Computed values

crystal, space group, system, method, remark, result
the gas-phase protolysis HfCl4 + (CH3)2NNH2 → Hf(CH3N(CH3)NH)Cl3 + HCl, -, -, transition-state theory with Eckart tunneling on CCSD(T)//ωB97X-D3(BJ), "the same calculation in ωB97M-V missed its lab check on rates; its basis overbinds saddles with such heavy atoms, so the barrier is probably too low", "log10 k at 100 °C (high-pressure limit, k in cm³ molecule⁻¹ s⁻¹) -15.6; log10 k at 200 °C (high-pressure limit, k in cm³ molecule⁻¹ s⁻¹) -15.4; log10 k at 300 °C (high-pressure limit, k in cm³ molecule⁻¹ s⁻¹) -15.3; log10 k at 400 °C (high-pressure limit, k in cm³ molecule⁻¹ s⁻¹) -15.1"
tetragonal rutile tin dioxide, -, "Cd_Sn defect, lowest formation energy configuration for each q", HSE06 hybrid DFT, not checked against measurements, "hydrostatic strain-induced shift in formation energy for charge state q = -2 at ΔV/V = -1.5%, with EF at the valence band maximum 220 meV; hydrostatic strain-induced shift in formation energy for charge state q = -2 at ΔV/V = +1.5%, with EF at the valence band maximum -217 meV; E_form(ε_biax = -2%) − E_form(ε_biax = 0), (001) plane, q = -2, EF = EV 356 meV; E_form(ε_biax = +2%) − E_form(ε_biax = 0), (001) plane, q = -2, EF = EV -327 meV; strain-induced shift in formation energy for charge state q = -2 with EF at the valence band maximum, uniaxial stress along [100], ε = -1% 40 meV; strain-induced shift in formation energy for charge state q = -2 with EF at the valence band maximum, uniaxial stress along [100], ε = +1% -35 meV"
amorphous Zr2Al2O7 network, -, "reaction Zr-O + H2 → Zr-H + H-O of one molecule with one Zr-O bond, for one 2.16 Å Zr–O linkage taken as typical, its attacked Zr having 6 bonds to O and its outgoing O having 1 to Al and 2 to Zr, at 117° and 125° to the linkage", r2SCAN+rVV10, a learned potential made the glass, calculated Γ-point band gap of the cell before the molecule is introduced 4.17 eV; calculated Γ-point band gap of the supercell in the pre-reaction complex 4.15 eV
clean p(2×2)-reconstructed Si(100) surface with asymmetric dimers, -, "band of the antisymmetric C-H stretch of CH3 bonded to N (mixed with the C-H stretch of CH3 bonded to N; the lower in wavenumber of 2 such; 2 modes per cell) at the reacting site after the step HfCp(NMe2)3 → Hf(C5H5)(NMe2)2* + NMe2*, lateral cell size 1.2 nm²", rev-vdW-DF2, the product may have lower forms, average interatomic distance in the bonds that stretch 1.109 Å
AlH(CH3)2(ad) → Al(CH3)2(ad) + H(ad) on Al/Ir-terminated IrAl(110) precovered with PF3 at 2.9 × 10¹⁴ cm⁻², -, simulation cell of 1.02 nm² in the surface plane, RPBE//rev-vdW-DF2, "a bond is so stretched that an adsorbate may be little more than its pieces; no saddle, as the path falls straight to the products", peak energy of the proposed reaction pathway with respect to the adsorbed reactant 0.29 eV; E_max(proposed path) − E(separately adsorbed products) 0.52 eV
oxygen interstitial close to the amorphous HfO2/amorphous InGaZnO4 interface, -, "depth of 4.5 Å in amorphous InGaZnO4 from interface 2, 2 O neighbor(s) in charge state +2, 1 In and 2 Zn neighbor(s) in charge state -2", HSE06 hybrid DFT, one site in one model; not converged with the cell's size; this method missed its lab check, "trap energy ET − EV for the +1/0 transition, with respect to the a-InGaZnO4 valence band 1.40 eV; CTL (+1/0) depth below the a-InGaZnO4 CBM 1.22 eV; trap energy ET − EV for the +1/0 transition, with respect to the a-HfO2 valence band 0.85 eV; CTL (+1/0) depth below the a-HfO2 CBM 4.70 eV"
outward diffusion of B at the W(100) surface, -, "1.2 B atoms/nm², from its most stable site up to 2.15 Å deep to that on the surface", BEEF-vdW + harmonic transition-state theory on rescaled rev-vdW-DF2 geometries and vibrations, not checked against measurements; a host atom moved far off its site; the saddle leads to a state with a displaced host atom, common logarithm of the first-order rate constant (s⁻¹) at 200 °C 5.1; common logarithm of the first-order rate constant (s⁻¹) at 300 °C 6.5; common logarithm of the first-order rate constant (s⁻¹) at 400 °C 7.5
F-terminated m-HfO2(-111) (18.3 F nm⁻²), -, "N atom (bonded to 2 H and N, and to Hf of the surface; donating an H bond to F; one of 2 alike) of intact adsorbed N2H4, at a coverage of 0.76/nm²", r2SCAN+rVV10, "the surface is metastable, as it has a lower form; a bond of the surface opens", r(N-H) 1.02 Å; bonded N–N distance 1.45 Å; N(adsorbate)-Hf(surface) bond distance 2.42 Å; donated H-bond length (H···F) 1.73 Å; perpendicular height above the outermost heavy atom of the adsorbate-free substrate 0.1 Å
YCoSi2, Cmcm, -, RPBE, -, unit-cell parameter a 4.0646 Å; lattice parameter b 16.3521 Å; unit-cell parameter c 4.007 Å
Ru(acac)2(CO)2 adsorbed on Ru(0001) precovered with 15.7 Zn per nm², -, "1.59 nm² cell, acac: acetylacetonate", optB88-vdW//rev-vdW-DF2, the same calculation in rev-vdW-DF2 missed its lab check on clean surfaces; it binds differently on the clean surface, "E_ads − E_ads(clean surface), positive if weaker 2.08 eV"
"initially bare tetragonal SrTiO3(001), SrO-ended, after replacing 2.5 O per nm² by S", -, 1.21 nm² cell, r2SCAN+rVV10, from a provisional projection, "pre-modification mean ICOHP of the back bonds to O that survive, at surface Ti that becomes bonded to 1 added S -4.44 eV; back-bond strength as mean ICOHP after modification, intact Ti–O bonds of surface Ti bonded to 1 added S -4.94 eV"
"PtSSe on SnS2 with the S plane at the interface (S-Pt-Se upward), sliding from AbC AcB to AbC BaC stacking", -, "stacking sequence read from the bottom up, capital letters denote anions, lattice-matched by strain", optB86b-vdW, not checked against measurements, "cell parameter a 3.646 Å; change in the electrostatic potential jump, upper minus lower vacuum -203.8 mV; switchable P_2D (half the absolute change in vertical dipole per area) 0.902 pC/m"
amorphous SiO2 with 4.1 OH per nm², -, "etch step (*O)SiF3 + Cl2(g) → *OCl + SiClF3(g) (Cl2 breaking the last Si-O back bond; once the site has reacted with 2 HF), at the Si that starts bonded to F at 1.56, F at 1.57, F at 1.57 and O at 1.60 Å, whose 1.60 Å bond breaks, 1.45 nm² cell", HSE06-D3(BJ)//r2SCAN+rVV10 with a ωB97M-V cluster correction, "not checked against measurements; one patch of a glass that a learned potential made; one site of one small amorphous model; the surface is metastable, as it has a lower form", adsorption energy E_ads before reaction (negative = exothermic) -0.27 eV; reaction energy from separated reactants to separated products 1.54 eV; ΔE_rxn from isolated reactants to adsorbed products (before desorption) 1.32 eV; desorption energy of the gas-phase product 0.22 eV
Hf on Si's site near the interface of Hf0.5Zr0.5O2/SiO2 on Si(001), -, "0.8 Å into the amorphous SiO2 from interface 2, the first interface of SiO2 with Hf0.5Zr0.5O2, at a site bonded to 4 O", TASK, one site in one model; shallow levels aren't counted, stable charge state throughout the Si band gap 0.00 e
gas-phase dissociation Ni(vtms)(CO)3 → Ni(CO)3 + SiMe3(vinyl), -, vtms: vinyltrimethylsilane, PBE0-D3(BJ)//ωB97X-D3(BJ), not checked against measurements, BDE at 0 K 0.80 eV
α-gallium nitride, -, "(B_Ga–Zn_Ga) defect complex, 0 charge state, S = 1/2, symmetry close to C1", PBEsol on HSE06 geometries, -, combined contribution of all boron atoms to the net spin magnetisation 0.00 electrons; combined contribution of all gallium atoms to the net spin magnetisation 0.00 electrons; combined contribution of all nitrogen atoms to the net spin magnetisation 0.99 electrons; combined contribution of all zinc atoms to the net spin magnetisation 0.00 electrons